First-principles data

- thermal ALD of Ru on Ru(0001) from Ru(Me-amd)2(CO)2, then H2, doses: 10 Pa for 2 s then 100 Pa for 10 s, with 5 s purges, Me-amd: N,N'-dimethylacetamidinate: a mean-field microkinetic model on r2SCAN+rVV10//rev-vdW-DF2 (worse than guessing on published processes) (remark: this model missed its lab check; the model has no sink for the precursor's carbon, so any that stays limits growth; no sign that the precursor is stable) highest temperature of the ALD window (scanned from 50 to 400 °C) 400 °C